Computed values

WC run on Y2ZrO3 (space group I4/mmm) (remark: doubtful) finished: average DOS within approximately ±0.2 eV of the Fermi level = 0.338 states/eV per atom
rVV10 run on ReSeTe (space group P3m1), constrained to the CrSeTe lattice finished: average DOS within approximately ±0.2 eV of the Fermi level = 0.838 states/eV per atom, average band velocity magnitude at EF = 2.453 10⁵ m/s, spin polarization near the Fermi level = 71.21 %, largest local spin magnetic moment μ_spin = 0.869 Bohr magnetons
rVV10 run on hafnium tin telluride HfSnTe4 (space group P3m1) finished: average DOS within approximately ±0.2 eV of the Fermi level = 0.397 states/eV per atom, modulus of rigidity (Hill average) = 9.34 GPa, VRH-averaged elastic modulus E = 25.18 GPa, elastic stiffness c11 = 59.41 GPa, elastic stiffness c12 = 28.17 GPa, elastic stiffness c13 = 15.71 GPa
GGA-PBEsol run on yttrium manganese gallium carbide YMn2Ga2C (space group P4/mmm), ε_[100] = -1%, uniaxial finished: average DOS within approximately ±0.2 eV of the Fermi level = 0.545 states/eV per atom, spin polarization near the Fermi level = -18.79 %, largest local spin magnetic moment μ_spin = 0.941 Bohr magnetons, energy relative to the unstrained structure = 1.420 meV atom⁻¹, applied uniaxial stress (σ > 0 for tension) = -3.325 GPa
HSE03 run on Ti3AlC (space group Pm-3m), +1.2% biaxial strain in the (001) plane finished: average DOS within approximately ±0.2 eV of the Fermi level = 0.498 states/eV per atom, energy relative to the unstrained structure = 5.017 meV atom⁻¹, average in-plane stress (σxx + σyy)/2 (tensile > 0) = 4.477 GPa
optB88-vdW run on Hg-Ta-Pd compound HgTaPd (space group P4/nmm), constrained to the HgHfPd lattice finished: average DOS within approximately ±0.2 eV of the Fermi level = 0.797 states/eV per atom
r²SCAN run on zirconium cobalt silicide ZrCo3Si2 (space group P6/mmm) finished: average DOS within approximately ±0.2 eV of the Fermi level = 0.507 states/eV per atom, modulus of rigidity (Hill average) = 143.7 GPa, VRH-averaged elastic modulus E = 353.9 GPa, elastic stiffness c11 = 402.0 GPa, elastic stiffness c12 = 91.58 GPa, elastic stiffness c13 = 134.0 GPa
r²SCAN run on Ag-Pd-Sn compound Ag2Pd3Sn2 (space group R3m) finished: average DOS within approximately ±0.2 eV of the Fermi level = 0.298 states/eV per atom
HSE run on calcium cobalt ruthenium germanide CaCoRuGe2 (space group I-4m2) finished: average DOS within approximately ±0.2 eV of the Fermi level = 0.423 states/eV per atom
GGA-PBEsol run on ZrInSe (space group P4/nmm) finished: average DOS within approximately ±0.2 eV of the Fermi level = 0.512 states/eV per atom
TPSS run on Rh-Al compound RhAl3 (space group Cmcm) finished: average DOS within approximately ±0.2 eV of the Fermi level = 0.369 states/eV per atom
SCAN+rVV10 run on Ni-Zn compound Ni3Zn (space group P4/mmm) finished: average DOS within approximately ±0.2 eV of the Fermi level = 0.848 states/eV per atom, average band velocity magnitude at EF = 3.237 10⁵ m/s, spin polarization near the Fermi level = -61.43 %, largest local spin magnetic moment μ_spin = 0.832 Bohr magnetons
revTPSS run on Ag-In compound Ag7In (space group Fm-3m) finished: average DOS within approximately ±0.2 eV of the Fermi level = 0.203 states/eV per atom
r2SCAN+rVV10 run on PtPd2 (space group Cmcm) finished: average DOS within approximately ±0.2 eV of the Fermi level = 1.805 states/eV per atom
r²SCAN run on Pt-Ag-Ti-Cu compound Pt4AgTiCu4 (space group Pmmm), external pressure of 10 GPa finished: average DOS within approximately ±0.2 eV of the Fermi level = 0.465 states/eV per atom
LDA run on Mo-Fe-Rh compound MoFe2Rh (space group I4/mmm) finished: average DOS within approximately ±0.2 eV of the Fermi level = 1.199 states/eV per atom, average band velocity magnitude at EF = 3.220 10⁵ m/s, largest local spin magnetic moment μ_spin = 0.000 Bohr magnetons
vdW-DF3-opt2 run on Hf-Ta-Rh compound HfTa3Rh4 (space group Cm), under biaxial strain of +1.6% in the (001) plane, other dimensions fixed finished: average DOS within approximately ±0.2 eV of the Fermi level = 0.820 states/eV per atom
WC run on HfZrZn2Cu2Al2 (space group P-4m2) finished: average DOS within approximately ±0.2 eV of the Fermi level = 0.300 states/eV per atom
LDA run on titanium(IV) telluride (space group R3m) finished: average DOS within approximately ±0.2 eV of the Fermi level = 0.646 states/eV per atom, average band velocity magnitude at EF = 2.762 10⁵ m/s
revTPSS run on Ba-Sc-Sn compound BaScSn (space group P4/nmm) finished: average DOS within approximately ±0.2 eV of the Fermi level = 1.278 states/eV per atom
r2SCAN+SOC run on Cu-Ir-Ga compound Cu2IrGa (space group P4/mmm) finished: average DOS within approximately ±0.2 eV of the Fermi level = 0.272 states/eV per atom, average band velocity magnitude at EF = 6.146 10⁵ m/s
r2SCAN+SOC run on Ta-Ir compound Ta3Ir5 (space group Amm2), external pressure of 3 GPa finished: average DOS within approximately ±0.2 eV of the Fermi level = 0.498 states/eV per atom
r2SCAN+rVV10 run on barium nickel bismuth oxide BaNiBiO6 (space group P312), constrained to the BaPtBiO6 lattice finished: average DOS within approximately ±0.2 eV of the Fermi level = 0.847 states/eV per atom, spin polarization near the Fermi level = -98.11 %, largest local spin magnetic moment μ_spin = 0.141 Bohr magnetons
r²SCAN run on strontium gold magnesium germanide SrAu2MgGe (space group Imm2) finished: average DOS within approximately ±0.2 eV of the Fermi level = 0.446 states/eV per atom, orientationally averaged unscreened plasma frequency = 5.131 eV, mean ρ0 × λ over crystal directions = 13.88 10⁻¹⁶ Ω m²